Calculated properties

Task: estimate the DFT-PBEsol result for the (11-20) facet of Cd3MgSeTe3 in P3m1 (thickness t = 9.0 Å).
Answer: ionization potential 5.62 eV

Q: What does DFT-PBEsol give for Lu(Ta) in cubic double perovskite TaAlSr2O6 (1-in-4 replacement) (remark: doubtful: the moment doesn't fit the electron count, so bands are partly filled on this k-mesh)?
A: The total magnetization of the cell is 1.333 μ_B and the maximum local spin moment is 0.086 μ_B.

Task: estimate the MACE-MPA-0 (machine-learned potential) result for Al3Ga2In2N7 in R3m.
Answer: Hill shear modulus 83.66 GPa, isotropic Young's modulus in the Voigt–Reuss–Hill (VRH) scheme 213.7 GPa, elastic stiffness c11 305.6 GPa, elastic stiffness c12 101.0 GPa, elastic stiffness c13 74.34 GPa and elastic stiffness c33 328.4 GPa

Task: estimate the PBEsol+DMFT result for Sc(Hf) (3-fold site) in Hf2Cr2C3 in R3m (12.5% Sc-doped).
Answer: maximum long-time d-shell magnetic moment in the paramagnetic phase 0.347 μ_B and instantaneous d-shell moment (maximum over sites) 1.961 μ_B

Q: What does optB88-vdW give for Ge(N) (5-fold site) in K2BC3N3 in Fdd2 (1-in-12 replacement)?
A: The calculated electronic gap between occupied and empty levels is 0.348 eV.

Q: What does DFT-PBEsol give for Ti substituting for Al (next to 8 Al and 3 Mn) in γ2-Mn5Al8 in R3m (1 in 16)?
A: The substitutional energy is -0.66 eV.

Q: What does vdW-DF give for the (100) surface of TiWCu in P4/nmm (6.3 Å film)?
A: The E_vac − E_F is 3.47 eV.

Task: estimate the WC result for Cl(Te) (6-fold site) in Nb3Te4 in P63/m (1-in-16 replacement).
Answer: mean density of states in a window of roughly ±0.4 eV centred on E_F 0.435 states/eV per atom

Task: estimate the DFT-PBEsol result for a neutral O vacancy in LiBaOH in P4/nmm (32-atom cell, from the pure elements).
Answer: defect formation energy 6.39 eV

Task: estimate the rev-vdW-DF2 result for InY3Mg2 in P-3m1.
Answer: mean density of states in a window of roughly ±0.2 eV centred on E_F 0.919 states/eV per atom

Task: estimate the r²SCAN+SOC result for the (311) facet of purple gold (Al2Au) (thickness t = 16.3 Å).
Answer: E_vac − E_F 4.68 eV

Q: What does DFT-PBEsol give for Fe(V) in V2SrO5 in Pmmn (1-in-8 replacement) (remark: doubtful: it relaxed to a cell whose proportions differ from the given one's by over 8%)?
A: The total magnetization of the cell is 3.132 μ_B and the maximum local spin moment is 3.340 μ_B.

Q: What does vdW-DF3-opt1 give for the (100) facet of InPd2Sb in P21/c (thickness t = 7.9 Å) (remark: doubtful: it includes the strain energy of another functional's geometry)?
A: The surface energy per unit area is 1.27 J m-2.

Task: estimate the DFT-r2SCAN result for the (100) facet of SnCdNa2S4 in I-4 (thickness t = 9.7 Å).
Answer: surface energy per unit area 0.40 J m-2

Q: What does PET-MAD-S 1.6 (machine-learned potential) give for Ca4AuSnN2 in Amm2?
A: The B_0 is 53 GPa.

Q: What does DFT (LDA) give for Bi(Te) (site 3 of 4) in SnHfTe4 in P3m1 (1-in-16 replacement)?
A: The mean density of states in a window of roughly ±0.4 eV centred on E_F is 0.458 states/eV per atom.

Q: What does r²SCAN+D3(BJ)-ATM give for Cu5AgPd2 in I4/mmm?
A: The mean density of states in a window of roughly ±0.4 eV centred on E_F is 0.314 states/eV per atom.

Task: estimate the HSE12 result for Nb5Ba2O9 in P4/mmm.
Answer: mean density of states in a window of roughly ±0.4 eV centred on E_F 0.107 states/eV per atom

Q: What does r²SCAN+D3(BJ)-ATM give for neutral V(Ge) (10-fold site) in Ti5Ge3 in Fmmm (32-site supercell, μ_Ti at the Ti-rich limit)?
A: The defect formation energy is 3.00 eV.

Task: estimate the DFT-HSE06 result for PtCu4Ni2 in P-1.
Answer: mean density of states in a window of roughly ±0.4 eV centred on E_F 0.404 states/eV per atom

Q: What does DFT-PBEsol give for the (100) facet of Pd3Co3Fe in Imm2 (thickness t = 6.6 Å)?
A: The mean nearest-neighbor separation is 2.454 angstrom, the distance between the top and bottom atomic planes of the slab is 5.396 angstrom and the shortest nearest-neighbor distance is 2.344 angstrom.

Task: estimate the DFT-PBEsol result for Mg4Pt2InAl in P-6m2.
Answer: mean density of states in a window of roughly ±0.2 eV centred on E_F 0.336 states/eV per atom, Hill shear modulus 40.55 GPa, isotropic Young's modulus in the Voigt–Reuss–Hill (VRH) scheme 106.2 GPa, elastic stiffness c11 166.4 GPa, elastic stiffness c12 97.26 GPa and elastic stiffness c13 45.96 GPa

Q: What does DFT-HSE06 give for Sb(Se) in SrBaSe2O6 in R-3 (1-in-8 replacement)?
A: The calculated largest gap near E_F is 3.152 eV, the calculated electronic gap between occupied and empty levels is 1.895 eV and the total magnetization of the cell is 1 μ_B.

Q: What does DFT-r2SCAN give for the (11-20) surface of TaNb2VN4 in P-6m2 (5.8 Å film) (remark: doubtful)?
A: The mean density of states in a window of roughly ±0.2 eV centred on E_F is 0.403 states/eV per atom.

Q: What does DFT-HSE06 give for CoWTi2 in Cmmm?
A: The total magnetic moment per atom is 0.01 μB per atom.

Q: What does DFT-PBEsol give for neutral V(As) in ordered AlP0.5As0.5 in R-3m (32-atom supercell, elemental reference states)?
A: The defect formation energy is 1.13 eV.

Task: estimate the HSEsol result for Ga2Cu2MgSr in C2/m.
Answer: mean density of states in a window of roughly ±0.4 eV centred on E_F 0.325 states/eV per atom

Q: What does DFT-PBEsol give for the (100) facet of Sn2Al2Ba in P4/nmm (thickness t = 7.6 Å)?
A: The calculated VBM–CBM gap is 0.00 eV.

Task: estimate the DFT-r2SCAN result for the (100) surface of Ti2Ga3 in P4/m (9.3 Å film).
Answer: E_vac − E_F 4.08 eV

Task: estimate the DFT (LDA) result for neutral V(Al) (next to 6 Al, 2 Nb and 4 Ti) in Al10Nb3Ti3 in Cmmm (32 atoms/cell).
Answer: mean density of states in a window of roughly ±0.4 eV centred on E_F 0.608 states/eV per atom

Task: estimate the r²SCAN+rVV10 result for the (110) facet of Ir5Cr in P4/mmm (thickness t = 5.7 Å).
Answer: total magnetic moment per atom 0.34 μB per atom

Q: What does r²SCAN+D3(BJ) give for Cl(Te) in Ga2S2Te in I41md (1-in-6 replacement)?
A: The total magnetization of the cell is 1 μ_B and the maximum local spin moment is 0.143 μ_B.